Computed values

monoclinic K2HOBr (P21/m), (100) surface, thickness t = 12.6 Å by DFT (r2SCAN) → surface formation energy 0.22 J/m²